First-principles data

With GW (G0W0@r²SCAN), we obtain for C$_2$Cl$_6$Se (P2$_1$/m) (under 3 GPa) a theoretical smallest direct gap of 3.279 eV. With rVV10, we obtain for C2H10N2O5 (P21212) (at 2 GPa) a theoretical smallest direct gap of 3.247 eV. With HSEsol, we obtain for a two-dimensional crystal of Sn$_2$PtS$_6$ a theoretical smallest direct gap of 2.751 eV. Calculations on InAl$_5$P$_2$As$_4$ (Cm) (lattice fixed to that of InAl$_5$P$_2$Sb$_4$) with r²SCAN-L yield a theoretical smallest direct gap of 0.826 eV. With hybrid DFT (HSE06), we obtain for HfZrMo4O16 (C2/m) a theoretical smallest direct gap of 4.274 eV. With DD-r²SCANH, we obtain for Sr$_2$AgO$_2$Cl (R$\bar{3}$m) a theoretical smallest direct gap of 5.464 eV and a median energy of the optical transitions of 10.53 eV. With r²SCAN+rVV10, we obtain for TiZrPtS$_6$ (P3m1) a theoretical smallest direct gap of 0.503 eV. Calculations on MgCdZn$_4$O$_6$ (P3m1) with hybrid DFT (HSE06) yield a theoretical smallest direct gap of 1.779 eV and a hole mass (harmonic mean over directions) of 1.029 m_e. Calculations on C4Br4S3 (P-1) with HSE06+D3(BJ) yield a theoretical smallest direct gap of 2.596 eV. With HSEsol, we obtain for CsHgTlCl$_6$ (P312) (ε_[11$\bar{2}$0] = +2%, uniaxial) a theoretical smallest direct gap of 3.250 eV. With DFT (r2SCAN), we obtain for CsRbLi$_2$Br$_4$ (Imm2) a theoretical smallest direct gap of 4.959 eV. With DD-RSH-CAM, we obtain for C$_6$H$_2$F$_4$O$_2$ (P2$_1$/c) (under 1 GPa) a theoretical smallest direct gap of 6.613 eV. With hybrid DFT (HSE06), we obtain for Hg$_2$Cd$_4$S$_3$Se$_3$ (P3m1) (+1.6% equibiaxial strain in (0001), other strain components zero) a theoretical smallest direct gap of 0.925 eV, an energy relative to the unstrained cell of 4.773 meV/atom and a mean in-plane stress, positive in tension of 1.874 GPa. With DFT (LDA), we obtain for KAuCl4 (C2/c) a theoretical smallest direct gap of 1.709 eV. With DFT-PBEsol, we obtain for CsCu2P (I41/amd) (at 0.5 GPa) a theoretical smallest direct gap of 1.028 eV. With PBE0@PBE, we obtain for MgLaLuO$_4$ (Aem2) a theoretical smallest direct gap of 6.618 eV.